| crystal | case | theory | remark | shortest In-Cu distance from the solute [Å] | shortest In-Ru distance from the solute [Å] | Bader charge of the In solute [e] | Voronoi volume of the In solute [Å³] |
|---|---|---|---|---|---|---|---|
| In segregated to the coincidence interface between Cu(111) and Ru(0001) | lowest-energy site, 1 solute per 0.72 nm², 13:12 coincidence of surface cells, 16.1° rotation, Ru strained -2.7% and -2.7% | r²SCAN | an idealized interface, with no sites tried inside the Ru | 2.51 | 2.67 | 0.45 | 13.3 |